Q: What does LAK on r2SCAN geometries give for an O vacancy (charge +1) in amorphous GaZnO_x (Ga/Zn = 1/1) (remark: not checked against measurements; a learned potential made the glass; such forms are almost never the stable ones; some sites may ionize in a larger cell; some sites aren't minima in HSE06)?
A: The average overall EPR linewidth (standard deviation) from In, Ga and H hyperfine interactions for 37 sites is 67.5 mT, the minimum standard deviation of the full EPR spectrum due to In, Ga and H hyperfine coupling among 37 sites is 2.1 mT, the greatest overall electron spin resonance rms line width due to In, Ga and H hyperfine structure among 37 sites is 175.2 mT and the 1σ spread of ΔB_rms for the full ESR pattern from In, Ga and H hyperfine splittings (37 sites) is 44.5 mT.

Task: estimate the LAK on r2SCAN geometries result for an O vacancy (charge +1; the missing O was bonded to 2 In and 1 Zn; nearest metals In at 2.1 Å, Zn at 2.4 Å, Zn at 2.8 Å, Zn at 3.7 Å and Ga at 4.0 Å) in amorphous InGaZnO4 of low density (4.75 g/cm³) (remark: not checked against measurements; a learned potential made the glass; this form is never the stable one in HSE06).
Answer: In, Ga and H hyperfine-induced ESR width (SD of the full spectrum about its centre) 711.4 mT, rms EPR linewidth ΔB_rms (whole pattern, In, Ga and H hyperfine structure, top-contributing nucleus left out) 4.5 mT and spin delocalization (participation ratio, fraction of the ~170-atom cell) 0.020

Q: What does DFT (r2SCAN) give for an O vacancy holding one H (charge 0; as H on metal; the missing O was bonded to 3 In; nearest metals In at 1.9 Å, In at 2.3 Å, In at 2.8 Å, In at 3.1 Å and Ga at 3.1 Å) in a-In–Ga–Zn–O with cation ratio In:Ga:Zn = 4:1:1 (remark: not checked against measurements; a learned potential made the glass; the structure isn't a minimum in HSE06; this form is never the stable one in HSE06)?
A: The In, Ga and H hyperfine-induced ESR width (SD of the full spectrum about its centre) is 213.6 mT, the rms EPR linewidth ΔB_rms (whole pattern, In, Ga and H hyperfine structure, top-contributing nucleus left out) is 44.3 mT and the spin delocalization (participation ratio, fraction of the ~170-atom cell) is 0.049.

Task: estimate the LAK on r2SCAN geometries result for an O vacancy with one H 3.6 Å away (charge 0; as H on metal; the missing O was bonded to 2 In and 2 Zn; the metals nearest to the vacant site are In at 1.9 Å, In at 2.2 Å, Zn at 2.3 Å, Zn at 2.5 Å and In at 3.5 Å) in a-In–Ga–Zn–O with cation ratio In:Ga:Zn = 1:1:4 (remark: not checked against measurements; a learned potential made the glass; it may ionize in a larger cell; this form is never the stable one in HSE06).
Answer: In, Ga and H hyperfine-induced ESR width (SD of the full spectrum about its centre) 264.7 mT, rms EPR linewidth ΔB_rms (whole pattern, In, Ga and H hyperfine structure, top-contributing nucleus left out) 97.6 mT and spin delocalization (participation ratio, fraction of the ~160-atom cell) 0.056

Task: estimate the DFT (r2SCAN) result for an O vacancy with one H 3.0 Å away (charge 0; as H on metal; the missing O was bonded to 2 Ga and 1 Zn; the metals nearest to the vacant site are Zn at 2.1 Å, In at 2.1 Å, In at 2.5 Å, Ga at 3.2 Å and Ga at 3.6 Å) in a-In–Ga–Zn–O with cation ratio In:Ga:Zn = 2:3:1 (remark: not checked against measurements; a learned potential made the glass; this form is never the stable one in HSE06).
Answer: In, Ga and H hyperfine-induced ESR width (SD of the full spectrum about its centre) 589.2 mT, rms EPR linewidth ΔB_rms (whole pattern, In, Ga and H hyperfine structure, top-contributing nucleus left out) 15.1 mT and spin delocalization (participation ratio, fraction of the ~170-atom cell) 0.029

Task: estimate the LAK on r2SCAN geometries result for an O vacancy with one H 3.8 Å away (charge 0; as H on metal; the missing O was bonded to 1 In and 2 Ga; the metals nearest to the vacant site are In at 1.5 Å, Ga at 1.8 Å, Zn at 2.3 Å, Ga at 2.8 Å and Zn at 3.7 Å) in a-In–Ga–Zn–O with cation ratio In:Ga:Zn = 1:2:1 (remark: not checked against measurements; a learned potential made the glass; this form is never the stable one in HSE06).
Answer: In, Ga and H hyperfine-induced ESR width (SD of the full spectrum about its centre) 310.5 mT, rms EPR linewidth ΔB_rms (whole pattern, In, Ga and H hyperfine structure, top-contributing nucleus left out) 18.8 mT and spin delocalization (participation ratio, fraction of the ~170-atom cell) 0.048

Task: estimate the DFT (r2SCAN) result for an O vacancy holding one H (charge 0; as H on metal; the missing O was bonded to 2 In and 1 Zn; nearest metals Zn at 1.8 Å, In at 1.8 Å, In at 3.3 Å, Ga at 3.5 Å and In at 3.5 Å) in a-In–Ga–Zn–O with cation ratio In:Ga:Zn = 4:2:3 (remark: not checked against measurements; a learned potential made the glass; it may ionize in a larger cell; this form is never the stable one in HSE06).
Answer: In, Ga and H hyperfine-induced ESR width (SD of the full spectrum about its centre) 462.1 mT, rms EPR linewidth ΔB_rms (whole pattern, In, Ga and H hyperfine structure, top-contributing nucleus left out) 23.3 mT and spin delocalization (participation ratio, fraction of the ~170-atom cell) 0.042

Q: What does DFT (r2SCAN) give for an O vacancy holding one H (charge 0; as H on metal; the missing O was bonded to 3 In; nearest metals In at 1.8 Å, In at 2.3 Å, In at 2.3 Å, Zn at 3.1 Å and In at 3.5 Å) in amorphous InZnO_x (In/Zn = 2/1) (remark: not checked against measurements; a learned potential made the glass; it may ionize in a larger cell; this form is never the stable one in HSE06)?
A: The In, Ga and H hyperfine-induced ESR width (SD of the full spectrum about its centre) is 253.4 mT, the rms EPR linewidth ΔB_rms (whole pattern, In, Ga and H hyperfine structure, top-contributing nucleus left out) is 87.9 mT and the spin delocalization (participation ratio, fraction of the ~170-atom cell) is 0.066.